monoclinic NaLi3V4O12 in C2 was studied in PBEsol, where its formation energy equals -2.39 eV/atom.
orthorhombic Ca2Ti2O5S in Amm2 was studied in SevenNet-0 (machine-learned potential), where its formation energy equals -2.90 eV/atom.
Within PBEsol+D3(BJ), tetragonal AgAuF4 in I4/mcm is found to have a formation energy of -1.05 eV/atom.
A sheet of 2H-VS2 in P63/mmc (1 layer) was studied in LDA (remark: doubtful), where its formation energy equals -1.10 eV/atom.